Simulation summary

formula; system; functional; remark; indium 3d core-level binding energy minus its mean value in the film without defects [eV]
amorphous InGaZnO4; "In atom (with a share of the trapped electrons; neighbours O at 2.18, 2.19, 2.33, 2.35 and 2.49 Å; nearest metal In at 2.94 Å; 5.32 Å from the defect) at interstitial H (charge -1; as a hydroxyl; nearest metals Zn at 2.3 Å, Ga at 2.4 Å, Zn at 2.6 Å, Ga at 2.7 Å and Zn at 2.7 Å)"; HSE06 ΔSCF on r²SCAN geometries; "not checked against measurements; a learned potential made the glass; the structure isn't a minimum in HSE06; it may ionize in a larger cell; metals trap two of the electrons, and in HSE06 such forms are almost never as stable as charge +1; includes a lasting rearrangement of the glass; without the cell's charged background, about 0.2 eV higher per unit of positive charge"; -0.62